Computed values

| Formula | System | Functional | Remark | q (E_VBM ≤ EF ≤ E_CBM, InP) [e] |
|---|---|---|---|---|
| an O vacancy near the interface of HfO2 on In-terminated InP(001) | 3.3 Å into the amorphous HfO2 from interface 1, the upper cation-terminated (001) face of InP against HfO2, at a site bonded to 4 Hf | r²SCAN | one site in one model; shallow levels aren't counted; a lower structure may be missing | 2 |